Calculated properties

Compound & Case & Method & Remark & Result \\
\hline
oxygen vacancy point defect sitting on the 180° wall between ferroelectric domains, wall plane (100), in the tetragonal phase of BaTiO$_3$ & a and b fixed to the SrTiO$_3$ lattice, q = +2, defect site (0.5, 0, 0.5) in the paraelectric reference cell, 65 Å² of wall per defect, wall kept planar as it moves & r2SCAN on r2SCAN+rVV10 geometries & not checked against measurements; uncorrected for its images' field, which can attract the wall & migration barrier for the domain-wall step through the defect, easier direction 0.301 eV; ΔE‡ of the domain-wall step through the defect, harder direction 0.301 eV; overall activation energy for the domain wall to cross the defect, easier direction 0.314 eV; overall energy barrier for the domain wall to pass the defect, harder direction 0.315 eV \\
V_O in a-In-Ga-Zn-O (In:Ga:Zn = 1:3:2) & realization no. 2 of the 168-atom cell, electron chemical potential at the CBM, atomic reference ½O$_2$ & r²SCAN & a learned potential made the glass; not checked against measurements; corrected for the glass's own relaxation & E$_f$ at the most stable site (q = +2) 2.31 eV \\
H/Si(110) surface, H-covered everywhere but the reaction site & reaction SiHCl3(g) → SiHCl2* + Cl* (dissociative adsorption) at two top atoms that surface each other across a trough (bare Si and bare Si), lateral cell area of 1.25 nm² & transition-state theory on RPBE//r2SCAN+rVV10 & r2SCAN+rVV10 missed its lab check on barriers & base-10 logarithm of the per-site rate (s⁻¹, per free site) of barrier crossing from the gas at 1 Torr and 400 °C -4.0; base-10 logarithm of the per-site rate (s⁻¹, per free site) of barrier crossing from the gas at 1 Torr and 600 °C -2.7; base-10 logarithm of the per-site rate (s⁻¹, per free site) of barrier crossing from the gas at 1 Torr and 800 °C -1.8; base-10 logarithm of the per-site rate (s⁻¹, per free site) of barrier crossing from the gas at 1 Torr and 1000 °C -1.2 \\
first transition state in the aqueous oxidation of the Si-Si bond of Si(OH)F2-SiH3 (a cluster model of silicon) by HO2⁻ & 3 further explicit waters, etchant at 1 mol/L, multistep oxidation; at this point: Si-O forms and 2 H transfers & ωB97M-V/SMD//B3LYP-D4 & - & Si-Si WBO (bond to leaving group) 0.92; IAO charge on the central Si atom 1.62 e; net atomic charge of the leaving Si from IAO population analysis 0.32 e; Si-O Wiberg bond order (forming bond) 0.05 \\